WZ AlAs by PBE0 => theoretical largest energy gap near the Fermi level 3.312 eV, theoretical E_gap (HOMO-LUMO) 3.312 eV [measured: AlAs (zincblende, F-43m): band gap = 2.15 eV (300 K, indirect)]
Nb2HfO6 (P42/mnm) by WC => theoretical largest energy gap near the Fermi level 1.516 eV, theoretical E_gap (HOMO-LUMO) 0.033 eV
Sc6InN7 (C2/m), neutral Sc vacancy (site 1 of 3), 28-atom cell by r2SCAN (remark: doubtful: the moment doesn't fit the electron count, so bands are partly filled on this k-mesh) => theoretical largest energy gap near the Fermi level 1.238 eV, theoretical E_gap (HOMO-LUMO) 0.000 eV
KTaO₃ (P4/mmm), at a (001) biaxial strain of -1% by HSE03 => theoretical largest energy gap near the Fermi level 3.192 eV, theoretical E_gap (HOMO-LUMO) 3.192 eV [measured: unstrained KTaO3 (perovskite, Pm-3m): band gap = 3.5 eV]
β-Sn3N4 (P63/m) by HSE06 => theoretical largest energy gap near the Fermi level 1.064 eV, theoretical E_gap (HOMO-LUMO) 1.064 eV [measured: Sn3N4 (γ, spinel, Fd-3m): band gap = 1.6 eV (direct, approximate)]
ordered In₀.₅Ga₀.₅BN₂ (I4̄) by PBEsol => theoretical largest energy gap near the Fermi level 2.728 eV, theoretical E_gap (HOMO-LUMO) 2.728 eV
4H-SiC (P6₃mc), N-on-C substitution (site 1 of 2), doped with 6.25% nitrogen and biaxially strained by -1.5% in the (0001) plane by GFN1-xTB (tight binding) => theoretical largest energy gap near the Fermi level 2.020 eV, theoretical E_gap (HOMO-LUMO) 0.000 eV [measured: undoped SiC (4H, P63mc): band gap = 3.25 eV (300 K)]
GeSiO4 (Pmmm), B substituting for Ge (site 2 of 2), 1 in 6 by PBEsol+D3(BJ) => theoretical largest energy gap near the Fermi level 3.109 eV, theoretical E_gap (HOMO-LUMO) 0.000 eV